[r2SCAN+rVV10+SOC] HfSc2Mg (P4/mmm, #123), neutral Sc monovacancy, 48-atom supercell, referenced to the pure elements (remark: doubtful: it includes the strain energy of another functional's geometry): E_f = 2.27 eV